## m-HfO2, Ca_Hf-Cu_i, charge 0, spin 1/2, about C1 symmetry, nucleus: Hf with 7 O at 2.00 to 2.27 Å, 3.74 Å from the atom with the most spin
DD-PBE0 on HSE06 geometries results
remark: hardly checked against measurements for such a metal; the isotropic part lacks core polarization
Hf-177 isotropic HFCC: 4.33 MHz
¹⁷⁷Hf dipolar HFC A_dip (A∥ = A_iso + 2A_dip): 0.81 MHz